GGA-PBEsol gives Rh2Ni3 [Immm] ((001) in-plane biaxial strain of +1.5%, no out-of-plane cell relaxation) (remark: doubtful) a largest spin moment on one atom of 0.539 μB and an energy relative to the unstrained cell of 8.063 meV/atom.
SevenNet-0 (machine-learned potential) gives LaAuAl [P-6m2] (remark: without LO-TO splitting) a highest zone-center phonon of 228 cm-1.